At the v2-sregTM level, Nb3Ir (space group Pm-3n) shows an electronic density of states near the Fermi level (within about 0.4 eV) of 0.746 states/eV per atom. At the PBEsol level, the point defect Co_Mg⁰ in MgCo (space group Fd-3m) (simulation box of 24 atoms) shows an electronic density of states near the Fermi level (within about 0.4 eV) of 1.045 states/eV per atom, a spin polarisation in the vicinity of the Fermi level of -46.05 %, a net magnetic moment of the simulation cell (spin only) of 15.02 μ_B and a highest spin moment of any atom of 1.590 μ_B. At the MS0 level, the point defect V_N⁰ (next to 1 Ta and 5 W) in Ta2W3MoN6 (space group Cm) (simulation box of 36 atoms) shows an electronic density of states near the Fermi level (within about 0.4 eV) of 0.358 states/eV per atom. At the rev-vdW-DF2 level, the point defect N_i⁰ in PdBiSe (space group P3m1) (simulation box of 27 atoms) shows an electronic density of states near the Fermi level (within about 0.4 eV) of 0.460 states/eV per atom. At the HSEsol level, the point defect F_C in Zr2C (space group C2/m) (substituted fraction x = 1/12) shows an electronic density of states near the Fermi level (within about 0.4 eV) of 0.496 states/eV per atom. According to r2SCAN+SOC, Hf4Ti3C2N5 (space group R3m) has an electronic density of states near the Fermi level (within about 0.4 eV) of 0.302 states/eV per atom. At the HSE06 level, the point defect Re_Mo in MoNi2Si3 (space group R3m) (substituted fraction x = 1/4) shows an electronic density of states near the Fermi level (within about 0.4 eV) of 0.345 states/eV per atom. At the r2SCAN level, GdNi4Si (space group Cmmm) shows an electronic density of states near the Fermi level (within about 0.4 eV) of 0.593 states/eV per atom, a spin polarisation in the vicinity of the Fermi level of 6.66 %, a G_H of 75.86 GPa, a Young's modulus (Voigt–Reuss–Hill average) of 197.5 GPa, a highest spin moment of any atom of 7.072 μ_B and a ν_H of 0.302.